[DFT-LDA] Hf₂Zn₂Ga (P4/mbm, tetragonal), (100) facet, 12.8 Å thin film: N(E) within ~0.2 eV of EF = 0.639 states/eV per atom
[r2SCAN+SOC] MgHfZrPd (P4mm, tetragonal), (110) facet, 13.8 Å thin film: N(E) within ~0.2 eV of EF = 0.756 states/eV per atom
[r²SCAN] Ta5Nb4Pt (P4/mmm), (101) surface, 9.6 Å film: N(E) within ~0.2 eV of EF = 0.921 states/eV per atom
[r2SCAN+SOC] LiTl (Pm-3m), (110) surface, 7.2 Å film: N(E) within ~0.2 eV of EF = 0.375 states/eV per atom
[GGA-PBEsol] Mo4GaGeC2 (P-6m2), (11-20) surface, 4.6 Å film: N(E) within ~0.2 eV of EF = 0.719 states/eV per atom
[r2SCAN+SOC] Ta₅WRu₄ (P4/mmm, tetragonal), (110) facet, 9.0 Å thin film: N(E) within ~0.2 eV of EF = 0.609 states/eV per atom
[GGA-PBEsol] HfNb₂N (P4/nmm, tetragonal): N(E) within ~0.2 eV of EF = 0.790 states/eV per atom
[HSE] PdAg₈ (I4/mmm, tetragonal): N(E) within ~0.2 eV of EF = 0.211 states/eV per atom
[HSE] CaAu2Si2, (100) film, about 11 Å thick, with Ag for the outermost Au: N(E) within ~0.2 eV of EF = 0.308 states/eV per atom
[DFT-LDA] Al (aluminium) (R3̄m, rhombohedral): N(E) within ~0.2 eV of EF = 0.410 states/eV per atom, average band velocity magnitude at EF = 12.51 10⁵ m/s
[WC] Sc₃Ru₂Ni (P4/mmm, tetragonal), (110) facet, 9.0 Å thin film: N(E) within ~0.2 eV of EF = 0.783 states/eV per atom
[HSE] Ta₄SnC₂As (P6̄m2, hexagonal), (112̄0) facet, 8.1 Å thin film (remark: doubtful): N(E) within ~0.2 eV of EF = 0.347 states/eV per atom
[SOGGA] Ti₄C₂PSe (P6̄m2, hexagonal), (112̄0) facet, 4.8 Å thin film: N(E) within ~0.2 eV of EF = 0.650 states/eV per atom
[HSE] Ta₅Mo (Cmmm, orthorhombic), (010) facet, 13.8 Å thin film: N(E) within ~0.2 eV of EF = 1.004 states/eV per atom
[HSE] HfNb₄N₅ (I4/m, tetragonal), (100) facet, 3.5 Å thin film: N(E) within ~0.2 eV of EF = 0.253 states/eV per atom
[GGA-PBEsol] VMoMnFeAl (R3m), (11-20) surface, 4.1 Å film: N(E) within ~0.2 eV of EF = 1.180 states/eV per atom
[HSEsol] Ti₂Ta (P6/mmm, hexagonal), (101̄1) facet, 6.8 Å thin film (remark: doubtful: the cells may differ in a second way, such as a distortion that only some of them made, so their differences needn't come from the stated change): N(E) within ~0.2 eV of EF = 1.437 states/eV per atom
[HSE] CaFeSn₃ (I4mm, tetragonal), (100) facet, 7.1 Å thin film (remark: doubtful): N(E) within ~0.2 eV of EF = 0.323 states/eV per atom, spin polarization around the Fermi energy = 10.98 %
[WC] Nb₂Sn₃ (Cmce, orthorhombic), (010) facet, 10.1 Å thin film: N(E) within ~0.2 eV of EF = 0.577 states/eV per atom
[WC] Ca₂ZnGa₆ (C2/m, monoclinic), (110) facet, 10.1 Å thin film: N(E) within ~0.2 eV of EF = 0.369 states/eV per atom
[GGA-PBEsol] CaCo₄Sn₆ (I4̄2m, tetragonal), (001) facet, 13.9 Å thin film: N(E) within ~0.2 eV of EF = 0.583 states/eV per atom
[DFT-LDA] ordered Zr₀.₅Ti₀.₅C (R3̄m, rhombohedral): N(E) within ~0.2 eV of EF = 0.156 states/eV per atom, average band velocity magnitude at EF = 5.480 10⁵ m/s
[HSEsol] Fe₄Co (Fmmm, orthorhombic), (001) facet, 9.9 Å thin film: N(E) within ~0.2 eV of EF = 0.466 states/eV per atom, spin polarization around the Fermi energy = -50.58 %, largest local magnetic moment (spin contribution) = 3.111 μB
[HSE] Fe₃Ir, slab model of the (100) surface, thickness ≈ 8 Å, indexed as {0001} in the underlying hexagonal cell: N(E) within ~0.2 eV of EF = 0.375 states/eV per atom, spin polarization around the Fermi energy = -40.42 %, largest local magnetic moment (spin contribution) = 3.323 μB